{"compound": "HfO2: the (−111) surface of monoclinic HfO2 with 3 F, 1 O and 2 H added, structure cf36f6", "method": "PBEsol", "ΔE vs. initial structure [eV]": -0.98}
{"compound": "Al1 N3 W1", "space_group": "Cc", "method": "r2SCAN", "average volume per atom [Å³ per atom]": 16}
{"compound": "MgTeO3 (magnesium tellurite)", "space_group": "Pnma", "method": "r2SCAN+rVV10", "magnetic moment per atom [μ_B/atom]": 0.0}
{"compound": "PdPtCu", "space_group": "I4mm", "system": "(001) surface", "method": "r2SCAN", "E_surf [J m⁻²]": 1.9}